formula, symmetry, system, method, remark, result
alpha-quartz GeO2, P3_121, "O-site N (N_O), charge +1, spin 1, about C1 symmetry, nucleus: O with 2 Ge at 1.74 to 1.75 Å, 3.16 Å from the atom with the most spin", PBEsol on HSE06 geometries, "a lower, rearranged state exists", "¹⁷O hyperfine coupling (Axx + Ayy + Azz)/3 -2.77 MHz; axial component of the ¹⁷O hyperfine tensor, (A∥ − A_iso)/2 -1.61 MHz; eQV_zz/h at the ¹⁷O nucleus -7.04 MHz; site spin magnetisation (Voronoi-cell integration) 0.018 electrons"
gas-phase dissociation Ta(NtBu)F2⁺ → Ta(NtBu)F⁺ + F, -, -, ωB97M-V//ωB97X-D3(BJ), not checked against measurements, 0 K dissociation energy 5.87 eV
Ca-doped tetragonal (P42/nmc) Hf0.5Zr0.5O2 with Ca on 3.12% of cation sites and compensating vacancies on 1.56% of O sites, -, "in-plane lattice fixed to the polar phase's (111) plane at -3% biaxial strain, most stable orientation of this phase, one Zr16Hf15CaO63 special quasirandom structure", DFT-PBEsol, "the same calculation in r2SCAN+rVV10 missed its lab check; the tetragonal cell is distorted, and is tetragonal only on average", "average clamped static dielectric constant 21.8; static permittivity normal to the film at fixed strain, with its fourfold axis at about 55° to the film's normal 18.3; smallest principal value of εr^S (static) 17.2; intermediate principal static dielectric constant (strain-clamped) 20.7; largest eigenvalue of the static dielectric tensor at fixed strain 27.5"
interstitial molecular O2 in amorphous In-Ga-Zn-O with In:Ga:Zn of 1:1:4, -, "referenced to O2 gas with the Fermi level at the bottom of the conduction band, in the configuration beside a void that for defect charge 0 is triplet O2, one oxygen atom bonded to no metal and the other to zinc at 2.38 Å", HSE06 (relaxed in HSE06), "a learned potential made the glass; not checked against measurements, and a related check on crystals missed; without dispersion; one site in one model", formation energy at charge 0 1.33 eV; formation energy at charge -1 0.38 eV; formation energy at charge -2 -0.25 eV
amorphous Ga2O3, -, "O atom (bonded to 3 Ga; 3.86 Å from the defect) at interstitial H (charge -1; as a hydroxyl; nearest metals Ga at 2.4 Å, Ga at 2.7 Å, Ga at 2.8 Å, Ga at 2.9 Å and Ga at 3.1 Å)", LAK on r2SCAN geometries, "such values missed their lab check; a learned potential made the glass; metals trap two of the electrons, and in HSE06 such forms are almost never as stable as charge +1; the sign means little, as η is near 1", oxygen-17 quadrupolar coupling C_Q -4.45 MHz
"polar orthorhombic (Pca21) HfO2 with 50% Zr on the cation sites, the dopants filling adjacent cation planes in turn, normal to the b axis", -, "mechanically free Hf16Zr16O64 cell, single-domain switching by way of Pbcm, oxygen traversing the cation layers", HSE06 on r2SCAN+rVV10 geometries, not checked against measurements, polarization switching barrier 182.5 meV per formula unit
Hf in place of one W atom in the top plane of the W(110) surface, -, -, rev-vdW-DF2, this method missed its lab check on pure metals, formation energy of substitutional Hf on the W site (referenced to the elemental solids) -1.16 eV; segregation energy E_seg with respect to the same type of site at a depth of 4.4 Å (negative if this site is favoured) -0.83 eV
solid In(dmap)2Cl, -, "molecular crystal, space group P-1, Z = 2 in the primitive cell, hypothetical structure based on the Ga analogue", r2SCAN+rVV10//rev-vdW-DF2, the same calculation in rev-vdW-DF2 missed its lab check on differences between like compounds, "sublimation energy excluding zero-point and thermal contributions 118.9 kJ/mol; latent heat of sublimation at 298 K, estimated by subtracting 2RT from the static energy 113.9 kJ/mol"